Calculations on KCmS2 [R-3m] with r²SCAN+rVV10 shifted to the HSE06 gap yield a direct absorption onset at α = 1 μm⁻¹ of 3.14 eV, a calculated onset energy in excess of the band gap Eg of 0.05 eV, a direct absorption onset at α = 10 μm⁻¹ of 3.55 eV, a direct contribution to the absorption coefficient at 589 nm of 0.00 per μm and a limiting efficiency of a 0.5-micrometre-thick solar cell based on the direct absorption spectrum of 3.2 %. Calculations on monoclinic tungsten difluoride dioxide (WO2F2) [Cc] with r²SCAN+rVV10 shifted to the HSE06 gap yield a direct absorption onset at α = 1 μm⁻¹ of 5.23 eV, a calculated onset energy in excess of the band gap Eg of 1.37 eV, a direct absorption onset at α = 10 μm⁻¹ of 5.28 eV, a direct contribution to the absorption coefficient at 589 nm of 0.00 per μm and a limiting efficiency of a 0.5-micrometre-thick solar cell based on the direct absorption spectrum of 0.0 %. With r²SCAN shifted to the HSE06 gap, we obtain for monoclinic BaPt(PO4)2 [C2/m] a direct absorption onset at α = 1 μm⁻¹ of 3.97 eV, a calculated onset energy in excess of the band gap Eg of 0.54 eV, a direct absorption onset at α = 10 μm⁻¹ of 4.97 eV, a direct contribution to the absorption coefficient at 589 nm of 0.00 per μm and a limiting efficiency of a 0.5-micrometre-thick solar cell based on the direct absorption spectrum of 0.1 %. With r²SCAN+U shifted to the HSE06 gap, we obtain for monoclinic Ba2CaCoV2F14 [C2/c] a direct absorption onset at α = 1 μm⁻¹ of 5.23 eV, a calculated onset energy in excess of the band gap Eg of 1.57 eV, a direct absorption onset at α = 10 μm⁻¹ of 7.73 eV, a direct contribution to the absorption coefficient at 589 nm of 0.00 per μm and a limiting efficiency of a 0.5-micrometre-thick solar cell based on the direct absorption spectrum of 0.0 %.